{"compound": "fully strained In₀.₅Ga₀.₅P epilayer on GaAs(001)", "system": "Ga atom (bonded to 4 As at 2.45 Å; 9.2 Å into the GaAs from the interface) in a stack", "method": "PBEsol ΔSCF on HSE06 geometries", "remark": "atoms' shifts narrowly missed their lab check; one small model of the interface; the alloy is an ordered stand-in", "ΔE_B(Ga 2p) referenced to the average line position inside the GaAs [eV]": 0.00, "initial-state contribution to the Ga 2p core-level shift relative to the mean line inside the GaAs [eV]": 0.00, "Ga 2p final-state shift vs. the mean BE inside the GaAs layer [eV]": 0.00}
{"compound": "free-standing (111) slab of polar orthorhombic (Pca21) HfO₂ with 2 cation layers", "system": "P ∥ c, 4 H₂O(ads) per face, 45 Å² cell", "method": "r2SCAN+rVV10", "remark": "not checked against measurements", "average metal–oxygen bond distance for O bonded to 3 cations at the negatively poled surface [angstrom]": 2.10, "mean QTAIM charge of O coordinated by 3 cations at the negative-polarization surface [e]": -1.31, "average metal–oxygen bond distance for O bonded to 4 cations at the negatively poled surface [angstrom]": 2.18, "mean QTAIM charge of O coordinated by 4 cations at the negative-polarization surface [e]": -1.34, "average cation–OH bond length for 1-fold coordinated OH on the negative polar surface [angstrom]": 2.05, "average Bader charge of OH coordinated to 1 cation on the negatively polarized surface [e]": -0.66}
{"compound": "amorphous In-Ga-Zn oxide (In:Ga:Zn = 1:1:4)", "system": "Zn atom (bonded to 5 O at 1.96 to 2.44 Å), defect-free, quenched sample 2", "method": "DFT (r2SCAN)", "remark": "such values missed their lab check; a learned potential made the glass", "⁶⁷Zn quadrupolar coupling constant C_Q [MHz]": 25.2, "η_Q": 0.62}
{"compound": "gaseous Ge(iPr)Cl3", "system": "name: trichloro(isopropyl)germane", "method": "binary-encounter-Bethe (BEB) theory on Hartree-Fock orbitals with an ωB97M-V threshold", "remark": "not checked against measurements", "electron-impact total ionization cross section (TICS) at 100 eV [Å²]": 18.7, "electron-impact total ionization cross section (TICS) at 200 eV [Å²]": 14.6, "electron-impact total ionization cross section (TICS) at 500 eV [Å²]": 8.42, "electron-impact total ionization cross section (TICS) at 1000 eV [Å²]": 5.06}
{"compound": "bond scission of adsorbed WO(C₂H₅)Cl₃ that gives WO(C₂H₄)Cl₃* and H* on tungsten (110)", "method": "harmonic transition-state theory on rev-vdW-DF2", "remark": "this method missed its lab check on barriers", "log10 of the rate constant of the forward reaction in s⁻¹ at 200 °C": 5.1, "log10 of the rate constant of the forward reaction in s⁻¹ at 300 °C": 6.2, "log10 of the rate constant of the forward reaction in s⁻¹ at 400 °C": 6.9}
{"compound": "a free-standing (100) film of 6 cation layers cut from rutile (P42/mnm) TiO2", "system": "2×2 cell, with 5 H2O taken up on each face per 54 Å² cell", "method": "one-shot HSE06 on r2SCAN+rVV10 orbitals and geometries", "remark": "this method missed its lab check; some molecules are loosely bound and turn easily; sensitive to the arrangement of H; the k-mesh can miss a band edge", "depth of the bulk valence band maximum below the average of the two surface vacuum levels [eV]": 7.00}
{"compound": "a bilayer of H-WSTe (Te-W-S from the bottom) on MoSe2 in AbA CbC stacking", "system": "sites lettered from the bottom, anions in capitals, strained to a common lattice", "method": "rev-vdW-DF2 with spin-orbit coupling", "remark": "not checked against measurements", "theoretical band-gap energy [eV]": 0.60}
{"compound": "InGaZnO₄ in the amorphous state", "system": "In atom (bonded to 5 O; to 6 O without the defect; 2.22 Å from the defect) at an O vacancy (charge 0; the missing O was bonded to 3 In and 1 Ga; nearest metals Ga at 1.4 Å, In at 1.9 Å, In at 2.2 Å, In at 2.6 Å and Ga at 3.4 Å)", "method": "DFT (r2SCAN)", "remark": "not checked against measurements; a learned potential made the glass; with the core hole its sign may differ", "initial-state In 1s core-level binding energy shift relative to the In average in the defect-free film [eV]": 0.14, "initial-state chemical shift of the In 1s XPS binding energy from the same atom's defect-free value [eV]": 0.38}
{"compound": "Cl substituting for Ni at the coincidence interface of NiAl(110) with bcc Ta(110)", "system": "one solute atom per 0.70 nm², matched at 2:3 surface cells, rotated by 0°, Ta strained by 0.1% and 0.1%", "method": "DFT (PBEsol)", "remark": "the same calculation in r2SCAN missed its lab check; an idealized interface, with no sites tried inside the Ta; the conductor would break within itself first", "Rice-Wang change in work of separation per solute atom, solute on the Ta fracture surface (negative if embrittling) [eV]": -3.68}
{"compound": "Pca2_1 Hf₀.₅Zr₀.₅O₂:Mo with 12.5% Mo and 6.25% charge-compensating vacancies, both on the cation sublattice", "system": "zero stress, single Zr₁₄Hf₁₂Mo₄O₆₄ SQS, homogeneous polarization switching via Pbcm, O ions crossing the cation planes", "method": "r2SCAN+rVV10", "remark": "not checked against measurements", "energy barrier for polarization reversal [meV per formula unit]": 166.6, "ΔE between final and initial polarization states, E_final − E_initial, with dopants kept on their original sites [meV per formula unit]": -5.3, "spontaneous polarization P_s (half the switched charge along c) [μC/cm²]": 83.4}
{"compound": "a shorted capacitor of wurtzite GaN (0001) between Ru(0001) electrodes", "system": "8 cation planes thick, hcp Ru strained to fit the film, abrupt single-domain model, planes counted from the interface that the polarization points away from", "method": "r2SCAN+rVV10", "remark": "not checked against measurements", "out-of-plane polar cation–anion displacement δ_z in cation plane 1 [angstrom]": 0.65, "out-of-plane polar cation–anion displacement δ_z in cation plane 2 [angstrom]": 0.64, "out-of-plane polar cation–anion displacement δ_z in cation plane 3 [angstrom]": 0.65, "out-of-plane polar cation–anion displacement δ_z in cation plane 4 [angstrom]": 0.65, "out-of-plane polar cation–anion displacement δ_z in cation plane 5 [angstrom]": 0.65, "out-of-plane polar cation–anion displacement δ_z in cation plane 6 [angstrom]": 0.65}
{"compound": "amorphous InGaZnO_x (In/Ga/Zn molar ratio 3/1/1)", "system": "In atom (bonded to 5 O; 2.71 Å from the defect) at interstitial H (charge -1; as a hydroxyl; nearest metals In at 2.7 Å, In at 2.7 Å, In at 2.9 Å, In at 3.0 Å and Ga at 3.0 Å)", "method": "LAK on r2SCAN geometries", "remark": "such values missed their lab check, which had only other elements; a learned potential made the glass; metals trap two of the electrons, and in HSE06 such forms are almost never as stable as charge +1", "C_Q(¹¹⁵In) [MHz]": 266}
{"compound": "a-In-Zn-O (cation ratio In:Zn = 1:3)", "system": "O atom (bonded to 1 In and 3 Zn; 3.78 Å from the defect) at an O vacancy (charge 0; the missing O was bonded to 3 In and 1 Zn; nearest metals In at 2.0 Å, In at 2.0 Å, In at 2.7 Å, Zn at 2.7 Å and Zn at 2.9 Å)", "method": "LAK on r2SCAN geometries", "remark": "such values missed their lab check; a learned potential made the glass; it may ionize in a larger cell", "¹⁷O quadrupole coupling constant (C_Q) [MHz]": 2.79}
{"compound": "amorphous InGaZnO_x (In/Ga/Zn molar ratio 1/1/2)", "system": "O atom (bonded to 1 In and 2 Zn at 1.91 to 2.04 Å), no defects, quench #2", "method": "r2SCAN with semicore states", "remark": "such values missed their lab check; a learned potential made the glass", "¹⁷O quadrupole coupling constant (C_Q) [MHz]": -2.50}
{"compound": "Ir(100) with one top-layer Ir atom replaced by F", "system": "fluorine relaxes away from the ideal site", "method": "r2SCAN+rVV10 on rescaled rev-vdW-DF2 geometries", "remark": "the same calculation in rev-vdW-DF2 missed its lab check on pure metals; the real surface reconstructs, unlike this one", "substitution energy of F for Ir (F referenced to gas-phase HF minus ½ H₂, Ir to solid Ir) [eV]": 0.56, "segregation energy relative to the equivalent site 3.8 Å below the surface (negative if this site is favored) [eV]": -3.83}
{"compound": "an isolated pair of neutral K and Ru atoms", "system": "lowest electronic state found, relative to the separate atoms", "method": "scalar-relativistic CCSD(T)", "remark": "not checked against measurements", "pair potential V(r) at r = 0.3 Å [eV]": 5888.1, "pair potential V(r) at r = 0.35 Å [eV]": 4051.0, "pair potential V(r) at r = 0.4 Å [eV]": 2808.4, "pair potential V(r) at r = 0.45 Å [eV]": 2015.4, "pair potential V(r) at r = 0.5 Å [eV]": 1487.2, "pair potential V(r) at r = 0.6 Å [eV]": 858.9}
{"compound": "TiO₂ in its rutile form", "system": "(110) film clamped to the lattice of RhO2, space group Cmm2, the ideal rutile cell's axes a ≤ b", "method": "DFT (PBEsol)", "remark": "not checked against measurements; undoped rutile TiO2 comes out much too soft", "average Ti polar off-centering along a [angstrom]": 0.000, "b component of the average Ti polar displacement [angstrom]": 0.000, "polar displacement parallel to c averaged over titanium sites [angstrom]": 0.158}
{"compound": "cleavage of the Si–O bond by aqueous F⁻ in the Si(OH)₃-OSiH₃ cluster model of SiO₂", "system": "no further explicit waters, etchant at 1 mol/L, associative path", "method": "ωB97M-V/SMD//B3LYP-D4", "remark": "this method missed its lab check; with so few waters the separated reactants lie too high, so the etchant seems too reactive", "Gibbs free energy of the reactant complex relative to the separated reactants at 25 °C [kJ/mol]": -40.4, "first transition-state free energy referenced to the reactants at infinite separation (silicon–fluorine bond formation, 25 °C) [kJ/mol]": -25.5, "ΔG_IM relative to the sum of the isolated reactants (adduct intermediate, T = 25 °C) [kJ/mol]": -54.3, "free energy of the second transition state (Si–O bond breaking) relative to the isolated reactants at 25 °C [kJ/mol]": -10.6, "free energy of the product complex with respect to the isolated reactants at 25 °C [kJ/mol]": -34.6}
{"compound": "4H-SiC(0001) with each outermost Si atom capped by a single OH", "system": "reaction O-H* + MoCl5 → O-MoCl4* + HCl, supercell area 0.98 nm², p_gas = 10 Pa", "method": "transition-state theory on r2SCAN+rVV10", "remark": "not checked against measurements; on the hexagonally stacked one of this polytype's two terraces", "E_a,des of the gaseous product at 250 °C (Arrhenius) [eV]": 0.25, "log10 of the pre-exponential factor for product desorption in s⁻¹ at 250 °C": 14.3, "log10 k in s⁻¹ for the product desorption step at 250 °C": 11.9}
{"compound": "aqueous ligand substitution [CrF₄(H₂O)₂]⁻ + F⁻ → [CrF₅(H₂O)]²⁻ + H₂O", "method": "ωB97M-V/SMD//B3LYP-D4 with 12 explicit outer waters", "remark": "this method missed its lab check; the method's mean absolute error on like measurements is 1.8 log units", "log10 of the stability constant at 25 °C": -1.5, "ΔG° of reaction at 25 °C [kJ/mol]": 8.4}
{"compound": "TiN(111), with a full layer of O in the places of the next N, and H on one O in three", "system": "reaction OH* + EtOH → OEt* + H2O (EtOH = ethanol), 0.93 nm² cell", "method": "optB88-vdW//r2SCAN+rVV10", "remark": "not checked against measurements", "reaction energy before product desorption, relative to the separated reactants [eV]": -1.01, "ΔE, separated reactants → separated products [eV]": -0.37, "by-product desorption energy [eV]": 0.63}
{"compound": "the aqueous half-reaction [MoOF(OH)3]⁻ + H2O + H⁺ + e⁻ ⇌ [MoF(OH)4(H2O)]⁻", "method": "r2SCAN-D4/SMD//B3LYP-D4 with 12 explicit outer waters", "remark": "the method's mean absolute error on like measurements is 0.30 V", "standard reduction potential E° versus the standard hydrogen electrode [V]": -0.56}
{"compound": "zincblende InAs", "space_group": "F-43m", "system": "substitutional Be on the In site (Be(In)), defect charge of -1", "method": "HSE06 (partly with r2SCAN force constants) + T-matrix", "remark": "not checked against measurements; the defect's scattering is probably a little low; a weak resonance can come from the cell's size", "frequency of resonant phonon scattering [THz]": 2.7}
{"compound": "H interstitial defect in amorphous Ga₂O₃", "system": "charge 0, hydroxyl O bonded to Ga at 1.89 and 2.05 Å, next O at 2.96 Å from H", "method": "DFT (r2SCAN)", "remark": "a learned potential made the glass", "length of the O–H bond [angstrom]": 1.005, "Q_B(H) [e]": 0.46}